Simulation summary

formula; space group; system; theory; remark; result
wurtzite gallium(III) nitride; P6₃mc, no. 186; S–F defect pair (S_{N}–F_{N}), net spin 1 μB at charge +2 and 0 μB at charge +1; r²SCAN + one-dimensional multiphonon theory with HSE06 coupling; "one charge is never the lowest (negative U); the pair isn't bound at some charges; near or past the s-wave limit, so it only shows fast capture; such values missed their lab check badly, and real capture can be far faster"; direct multiphonon capture cross-section at 300 K (electron capture at charge +2) 1e-12 cm²
IGZO (InGaZnO₄); P2/m, no. 10; Zn–Ga defect pair (Zn_{Ga}–Ga_{Zn}), with its cations ordered, net spin 1 μB at charge +1 and 0 μB at charge 0, in a metastable form at charge 0; DD-r²SCAN + one-dimensional multiphonon theory with HSE06 coupling; "the carrier changes its orbital on the way; from an extrapolated curve; such values missed their lab check badly, and real capture can be far faster"; direct multiphonon capture cross-section at 300 K (hole capture at charge 0) 5.6e-15 cm²
4H-SiC; P63mc; Cl on C's site next to interstitial H, on the hexagonal site of C, net spin 1 μB at charge +1 and 0 μB at charge 0, in a metastable form at charge +1; r²SCAN + one-dimensional multiphonon theory with HSE06 coupling; "depends on the cell's size; from an extrapolated curve; other routes probably dominate; such values missed their lab check badly, and real capture can be far faster"; direct multiphonon capture cross-section at 300 K (hole capture at charge 0) 1e-24 cm²
2H-aluminum nitride; -; P-on-N substitution (P_{N}), net spin 0 μB at charge +2 and 1 μB at charge +1, in a metastable form at charge +2; r²SCAN + one-dimensional multiphonon theory with HSE06 coupling; "one charge would lose its carrier to a band; one vibration describes it poorly; other routes probably dominate; such values missed their lab check badly, and real capture can be far faster"; direct multiphonon capture cross-section at 300 K (electron capture at charge +2) 2.9e-22 cm²